Simulation summary

## Mo3W in Pmma
PET-OMAD-S (machine-learned potential) results
energy of formation: 0.00 eV/atom

## Bi2Cd3 in Pn-3m, in the unit cell of Cd3Sb2
PBEsol results
mean distance to the nearest neighbour: 2.902 Å
mean distance from the Bi site to its 6 nearest neighbours: 2.902 Å